DFT results

Task: estimate the r2SCAN+rVV10 result for MoTe (R-3).
Answer: mean atomic volume 27 Å³/atom

Task: estimate the r2SCAN result for Hf3V8Cr (No. 115).
Answer: magnetic moment 0.0 μB/atom